Simulation summary

## downeyite (SeO2), -3% biaxial (001) strain at constant perpendicular cell length
MACE-MPA-0+D3(BJ) (machine-learned potential) results
remark: without LO-TO splitting
maximum zone-center phonon frequency (no LO-TO splitting): 858 1/cm

## MnFe7 (Fm-3m), with the lattice vectors of MnNi7
HSE06 results
remark: without LO-TO splitting
maximum zone-center phonon frequency (no LO-TO splitting): 398 1/cm

## WRe2S5Te (P3m1)
r2SCAN+D3(BJ) results
remark: without LO-TO splitting
maximum zone-center phonon frequency (no LO-TO splitting): 432 1/cm

## Sr3Au2Mg2P4 (P-3m1)
r²SCAN results
remark: without LO-TO splitting
maximum zone-center phonon frequency (no LO-TO splitting): 341 1/cm

## RbNaCdTe2 (I-4m2)
PET-MAD-S 1.6+D3(BJ) (machine-learned potential) results
remark: without LO-TO splitting
maximum zone-center phonon frequency (no LO-TO splitting): 217 1/cm

## Ba2ScO3F (P4/nmm), uniaxial ε_[001] = -2.4%, ε_⊥ = 0
PET-OMat-S (machine-learned potential) results
remark: without LO-TO splitting
maximum zone-center phonon frequency (no LO-TO splitting): 595 1/cm

## CaLaNi (Cmcm)
HSE06 results
remark: without LO-TO splitting
maximum zone-center phonon frequency (no LO-TO splitting): 161 1/cm

## Ge2SeTe (R3m)
LDA results
remark: without LO-TO splitting
maximum zone-center phonon frequency (no LO-TO splitting): 207 1/cm